| Formula | Space group | Method | Remark | Magnetic moment per atom [Bohr magnetons per atom] |
|---|---|---|---|---|
| AgTcCl6 | R-3 | r2SCAN+rVV10 | - | 0.25 |
| Co3MnF12 | C2/c | r2SCAN+U | - | 0.00 |
| lanthanum gold antimonide (LaAuSb2) | No. 129 | r2SCAN meta-GGA | - | 0.00 |
| EuB2O3F2 | P321 | HSE06+D3 | - | 0.88 |
| dysprosium molybdenum boride (DyMoB3) | No. 11 | DFT (PBE) | 4f moments left out | 0.00 |
| lithium zinc aluminum selenide (LiZn2AlSe4) | No. 121 | r2SCAN+rVV10 | - | 0.00 |
| NiAs-type IrSn | P63/mmc | DFT (PBE) | - | 0.00 |
| Bi1 Ca1 I1 O2 | No. 65 | r2SCAN+rVV10 | - | 0.00 |
| SbOF3 | I-43m | r2SCAN+D4 | - | 0.00 |
| Al1 B2 Lu1 O6 | No. 15 | r2SCAN meta-GGA | - | 0.00 |
| rubidium chromium hydride (RbCrH4) | No. 12 | r2SCAN+rVV10 | - | 0.00 |
| lithium chromium molybdenum chloride (LiCrMoCl7) | No. 7 | r2SCAN meta-GGA | - | 0.30 |
| zirconium tin oxide (ZrSnO4) | No. 13 | r2SCAN+rVV10 | - | 0.00 |
| cesium tin oxide (Cs2Sn2O3) | No. 199 | r2SCAN+rVV10 | - | 0.00 |
| filled skutterudite YbCo4P12 | - | r2SCAN meta-GGA | the magnetic order is undecided | 0.05 |
| Al1 B1 Ca1 H8 | No. 111 | r2SCAN meta-GGA | - | 0.00 |
| CsCaCo2O6 | Fm-3m | r2SCAN meta-GGA | - | 0.70 |
| LiIrS2 | R-3m | r2SCAN meta-GGA | - | 0.00 |
| BaPbMn2O6 | P63mc | r2SCAN meta-GGA | - | 0.00 |
| Ag2 S3 Si1 | No. 36 | r2SCANh | - | 0.00 |
| cesium potassium sodium antimonide (CsKNaSb) | No. 216 | r2SCAN meta-GGA | - | 0.00 |
| rubidium lithium rhodium bromide (Rb2LiRhBr6) | No. 164 | r2SCAN+rVV10 | - | 0.00 |
| NaLaZr2O6 | R3 | r2SCAN+rVV10 | - | 0.00 |
| barium beryllium selenide (BaBeSe2) | No. 122 | HSE06 hybrid DFT | - | 0.00 |
| As2 Cr1 O7 | No. 5 | r2SCAN meta-GGA | the magnetic order is undecided | 0.20 |
| Lu-Ni-Pb compound Lu3Ni2Pb4 | No. 174 | r2SCAN meta-GGA | - | 0.00 |
| Sc-Ir-Cu-Zn compound Sc2Ir3Cu6Zn6 | No. 139 | r2SCAN meta-GGA | - | 0.00 |
| B1 Lu3 O6 | No. 36 | r2SCAN+rVV10 | - | 0.00 |
| Br1 Ir1 Se1 | No. 147 | r2SCAN+D4 | - | 0.00 |
| double perovskite barium manganese tungstate | - | r2SCANh | - | 0.00 |
| strontium manganese molybdenum oxide (Sr2MnMoO6) | No. 139 | r2SCAN meta-GGA | - | 0.32 |
| sodium thallium sulfide (NaTlS2) | No. 122 | DFT (PBEsol) | - | 0.00 |